| Formula | Case | Functional | Remark | Result |
|---|---|---|---|---|
| α-cristobalite SiO₂(101) surface with 4.9 single silanol groups/nm² | reaction O-SnMe3* + H2O → O-SnMe2(OH)* + CH4 (co-reactant's ligand exchange; following O-H* + SnMe4 → O-SnMe3* + CH4; the grafted Sn is bonded to one O of the surface), in-plane supercell area of 1.63 nm² | rev-vdW-DF2//r2SCAN+rVV10 | not checked against measurements | E_ads before reaction (negative = bound) -0.71 eV; reaction energy after byproduct desorption, relative to the separated reactants -0.84 eV; pre-desorption reaction energy E_rxn (vs. separated reactants) -0.93 eV; energy change on desorption of the product molecule (adsorbed → gas) 0.09 eV |
| slab of Si(110) whose top-layer atoms are each capped with one F | etch step (*Si)(*SiF)SiF2 + F2(g) → (*Si)SiF3 + *SiF2 (F2 breaking the Si-Si chain bond; once the site has reacted with 1 F2), simulation cell of 1.25 nm² | r2SCAN+rVV10 | not checked against measurements | E_ads of the reactant (negative if bound) -0.17 eV; product energy relative to the separated reactants at the best site found -7.94 eV |
| Ge(111) whose top-layer Ge atoms each carry one H | etch step (*Ge)2GeI2 + I2(g) → (*Ge)GeI3 + *GeI (I2 breaking the Ge-Ge back bond; once the site has reacted with 1 HI), surface area of 1.25 nm² per cell | HSE06-D3(BJ)//r2SCAN+rVV10 with a ωB97M-V cluster correction | not checked against measurements | reactant adsorption energy before reaction (negative means binding) -0.57 eV |